- Si DB with Si_2O backbonding near the SiO2/Si(001) interface, 1.2 Å into the Si from interface 1, total charge +1, reaction: Si-H → bare Si + H in a nearby bond: r2SCAN + harmonic transition-state theory (remark: one path at one site in one model; only H's modes are counted; no tunnelling; the same calculation in HSE06 missed its lab check) kinetic isotope effect on the reverse rate, hydrogen over deuterium (at 125 °C) 1.8, kinetic isotope effect on the reverse rate, hydrogen over deuterium (at 400 °C) 1.6
- near-interface As dangling bond back-bonded to one Al, one Ga and one In in Al2O3/As-terminated In0.5Ga0.5As(001), 1.1 Å into the In0.5Ga0.5As from interface 1, the upper As-terminated (001) face of In0.5Ga0.5As against Al2O3, total charge +1, reaction: As-H → bare As + H in a nearby bond: r2SCAN + harmonic transition-state theory (remark: one path at one site in one model; the bonds that change differ from those named; may include a change elsewhere in the stack; only H's modes are counted; no tunnelling; not checked against measurements) kinetic isotope effect on the reverse rate, hydrogen over deuterium (at 125 °C) 2.6, kinetic isotope effect on the reverse rate, hydrogen over deuterium (at 400 °C) 1.9
- V_O defect in the interface region of Si4O5N2 on Si(001), 0.3 Å into the amorphous Si4O5N2 from interface 1, total charge +1, reaction: Si-H-Si → Si-Si + H on a nearby anion: r2SCAN + harmonic transition-state theory (remark: one path at one site in one model; an end point may not be fully relaxed; more than one step, with one saddle converged; the products have a lower arrangement; only H's modes are counted; no tunnelling; not checked against measurements) kinetic isotope effect on the reverse rate, hydrogen over deuterium (at 125 °C) 5.1, kinetic isotope effect on the reverse rate, hydrogen over deuterium (at 400 °C) 2.7
- regular O atom near the amorphous Al2O3/bixbyite In2O3(001) heterojunction, 0.0 Å into the amorphous Al2O3 from interface 2, total charge +1, reaction: O-H → H on another O, sought towards the channel's middle: r2SCAN + harmonic transition-state theory (remark: one path at one site in one model; the products have a lower arrangement; only H's modes are counted; no tunnelling; not checked against measurements) kinetic isotope effect on the reverse rate, hydrogen over deuterium (at 125 °C) 3.4, kinetic isotope effect on the reverse rate, hydrogen over deuterium (at 400 °C) 2.2
- an N dangling bond (backed by two Al and one Ga) near the interface of SiO2 on the polar faces of Al0.25Ga0.75N, 0.8 Å into the Al0.25Ga0.75N from interface 2, the N face, (000-1), of Al0.25Ga0.75N against SiO2, total charge 0, reaction: N• + H2 → N-H + H: r2SCAN + harmonic transition-state theory (remark: one path at one site in one model; only H's modes are counted; no tunnelling; not checked against measurements) kinetic isotope effect on the reverse rate, hydrogen over deuterium (at 125 °C) 1.6, kinetic isotope effect on the reverse rate, hydrogen over deuterium (at 400 °C) 1.5
- normal Zn-O bond near the interface of a-Al2O3 on a-InGaZn4O7, 0.1 Å into the amorphous InGaZn4O7 from interface 2, total charge 0, reaction: Zn-O + H2O → Zn-OH + H-O: r2SCAN + harmonic transition-state theory (remark: one path at one site in one model; the bonds that change differ from those named; an end point may not be fully relaxed; more than one step, with one saddle converged; the path dips below its end; only H's modes are counted, with one too many at the saddle; no tunnelling; not checked against measurements) kinetic isotope effect on the reverse rate, hydrogen over deuterium (at 125 °C) 1.1, kinetic isotope effect on the reverse rate, hydrogen over deuterium (at 400 °C) 1.1
- SiO2 on Si0.75Ge0.25(001) strained to Si, Si dangling bond (backed by two Si and one Ge, a centre of the Pb family) near the interface, 0.9 Å into the Si0.75Ge0.25 from interface 1, total charge +1, reaction: Si-H + H on an anion → bare Si + H2: r2SCAN + harmonic transition-state theory (remark: one path at one site in one model; a lower spin state wasn't relaxed; only H's modes are counted; no tunnelling; the same calculation in HSE06 missed its lab check) kinetic isotope effect on the reverse rate, hydrogen over deuterium (at 125 °C) 1.9, kinetic isotope effect on the reverse rate, hydrogen over deuterium (at 400 °C) 1.9
- Ge3≡Ge• dangling bond near the GeO2/Ge(001) interface, 0.9 Å into the Ge from interface 1, total charge 0, reaction: Ge-H + H2O → Ge-OH + H2: r2SCAN + harmonic transition-state theory (remark: one path at one site in one model; the products have a lower arrangement; only H's modes are counted; no tunnelling; not checked against measurements) kinetic isotope effect on the reverse rate, hydrogen over deuterium (at 125 °C) 2.4, kinetic isotope effect on the reverse rate, hydrogen over deuterium (at 400 °C) 2.1
- Si3≡Si• dangling bond near the Al2O3/Si(001) interface, 0.9 Å into the Si from interface 1, the upper (001) face of Si against Al2O3, total charge 0, reaction: Si• + HF → Si-F + H: r2SCAN + harmonic transition-state theory (remark: one path at one site in one model; the released atom ends up bonded, not free; more than one step, with one saddle converged; only H's modes are counted; no tunnelling; not checked against measurements) kinetic isotope effect on the reverse rate, hydrogen over deuterium (at 125 °C) 2.1, kinetic isotope effect on the reverse rate, hydrogen over deuterium (at 400 °C) 1.7
- regular Si-O bond near the interface of HfO2/SiO2 on Si0.75Ge0.25(001) strained to Si, 0.5 Å into the amorphous SiO2 from interface 1, the upper (001) face of Si0.75Ge0.25 against SiO2, total charge 0, reaction: Si-O + H2 → Si-H + H-O: r2SCAN + harmonic transition-state theory (remark: one path at one site in one model; may include a change elsewhere in the stack; only H's modes are counted; no tunnelling; not checked against measurements) kinetic isotope effect on the reverse rate, hydrogen over deuterium (at 125 °C) 4.1, kinetic isotope effect on the reverse rate, hydrogen over deuterium (at 400 °C) 2.6
- V_O defect in the interface region of a-HfO2 on a-In2O3, 6.5 Å into the amorphous In2O3 from interface 1, total charge +2, reaction: H in the O vacancy + H on a nearby anion → the vacancy + H2: r2SCAN + harmonic transition-state theory (remark: one path at one site in one model; the products have a lower arrangement; only H's modes are counted; no tunnelling; not checked against measurements) kinetic isotope effect on the reverse rate, hydrogen over deuterium (at 125 °C) 2.2, kinetic isotope effect on the reverse rate, hydrogen over deuterium (at 400 °C) 2.0
- Si dangling bond (backed by two O and one Ge) near the interface of SiO2 on Ge(001), 1.1 Å into the amorphous SiO2 from interface 2, total charge 0, reaction: Si• + H2O → Si-OH + H: r2SCAN + harmonic transition-state theory (remark: one path at one site in one model; the released atom ends up bonded, not free; more than one step, with one saddle converged; only H's modes are counted; no tunnelling; not checked against measurements) kinetic isotope effect on the reverse rate, hydrogen over deuterium (at 125 °C) 2.7, kinetic isotope effect on the reverse rate, hydrogen over deuterium (at 400 °C) 1.9